| Compound | Symmetry | Functional | Energy of formation [eV/atom] | experiment |
|---|---|---|---|---|
| CaMgH₄ (calcium magnesium hydride) | P2₁/m | PBE | -0.35 | - |
| KO (potassium oxide) | P6̄2m | PBE | -1.05 | K2O2 (Cmce): formation enthalpy = -496 kJ/mol (298 K) |